| Formula | Symmetry | Case | Functional | Surface energy [J/m²] |
|---|---|---|---|---|
| YNiPb | Pnma | (100) surface, ending in Y over NiPb | r²SCAN | 1.2 |
| EuKO3Pd (201) | C2/m, monoclinic | O termination above Eu | r²SCAN | 0.8 |
| LiS2Sb (10-11) | R-3, rhombohedral | Sb termination above S | r²SCAN | 0.2 |
| Sn3Sr (10-11) | R-3m, rhombohedral | Sr termination above Sn | r²SCAN | 0.5 |